DFT results

We ran r²SCAN+rVV10 on a surface O atom (bonded to 3 Ti; 2.5 Å below the surface's top heavy atom; one of 6 alike) of bare r-TiO2(110) (rutile phase) and found that its minimum O–Ti bond length is 1.84 Å and its d_max(O–Ti) is 2.10 Å.
When a surface O atom (bonded to 3 Ti, and to Ga of the adsorbate; level with the adsorbate-free surface's top heavy atom) beside intact adsorbed GaMe3 on TiN(111), with a full layer of O in the places of the next N, and H on one O in three (coverage 1.08 per nm²) is calculated with r²SCAN+rVV10 (remark: an idealized termination), the minimum O–Ti bond length is 2.04 Å, the d_max(O–Ti) is 2.05 Å and the O–Ga(ads) bond length is 2.12 Å.